Al12NbTa2Ti [Pmmm] was studied in PBE, where its length of lattice vector a equals 3.849 Å, its lattice constant b equals 7.703 Å and its lattice parameter c equals 8.609 Å.

Within r2SCAN, S replacing P (next to 6 Os and 3 Zr) in OsPZr [P31m] (1 out of 9) is found to have a length of lattice vector a of 6.407 Å, a lattice parameter c of 3.899 Å, an average bond length at the dopant site (9 nearest neighbors) of 2.585 Å and a per-atom volume change ΔV/V_0 of 0.274 %.